Compound; Space group; Case; Theory; Remark; Substitution energy E_sub [eV]
ordered Ge0.1Si0.9; No. 8; P incorporated on the Si sublattice (site 3 of 9), 1 in 27; GGA-PBEsol; -; 0.30
KBi2; I41/amd; Sr substituting for K, under +3.6% of biaxial strain in the (001) plane, 1 in 8; GGA-PBEsol; doubtful; -0.56
2H-WS2; P63/mmc; Br substituting for S, under +2.4% of biaxial strain in the (0001) plane, 1 in 16; PBE+D3(BJ); -; 1.91
ordered W0.5Mo0.5Si2; No. 74; Ga incorporated on the Si sublattice (next to 3 Mo, 5 Si and 2 W), 1 in 24; r²SCAN; doubtful: it includes the strain energy of another functional's geometry; 0.54
ordered SnAs0.75P0.25; No. 221; Te incorporated on the P sublattice, 1 in 4; GGA-PBE; doubtful; -0.54
Co3NiSi8; P-1; Al substituting for Si (next to 2 Co and 2 Ni), 1 in 24; GGA-PBEsol; -; 0.16
ordered SrNiSi0.5Ge0.5; No. 25; As incorporated on the Ge sublattice, 1 in 4; PET-OMat-S (machine-learned potential); -; -0.90
indium phosphide InP; No. 119; Sn incorporated on the In sublattice, under +2% of biaxial strain in the (001) plane, 1 in 16; LAK; doubtful: it includes the strain energy of another functional's geometry; 1.66
LiCaSb; P4/nmm; Sn substituting for Sb, under +1% of biaxial strain in the (001) plane (on the ordered crystal's own axes), 1 in 8; GGA-PBEsol; -; 1.33
indium arsenide InAs; -; Se incorporated on the As sublattice, 1 in 16; PET-OMat-S+D3(BJ) (machine-learned potential); -; -0.58
Pd3Ni3GeSi2; No. 143; As incorporated on the Si sublattice (next to 3 Ni and 6 Pd), 1 in 6; PET-MAD-S 1.6 (machine-learned potential); -; 0.84
TaNbC2; P4/mmm; Hf substituting for Nb, 1 in 8; LAK; doubtful: it includes the strain energy of another functional's geometry; -0.92
pyrargyrite (Ag3SbS3); R3c; As substituting for Sb, 1 in 6; GGA-PBE; -; 0.26
3R-CuInO2; -; Cd incorporated on the Cu sublattice, 1 in 7; vdW-DF2; doubtful: it includes the strain energy of another functional's geometry; -0.21
SnGe; R-3m; Sb substituting for Sn, 1 in 14; GGA-PBE; -; 0.03
ordered Mg0.5Zn0.5Te; No. 160; Li incorporated on the Zn sublattice, 1 in 7; GGA-PBEsol; -; 0.03